Computed values

| compound | space group | case | method | computed band gap [eV] |
|---|---|---|---|---|
| Lu2TeH4 | R-3m | - | DFT-HSE06 | 1.43 |
| Sn2Ge2Se2STe | Pm | - | HLE17 | 0.92 |
| CdZn3Te4 | P-4m2 | +0.8% biaxial strain in the (001) plane | DFT-PBEsol | 1.00 |
| MgCdZn2 | I4/mmm | on the lattice of MgAuZn2 | SCAN | 0.00 |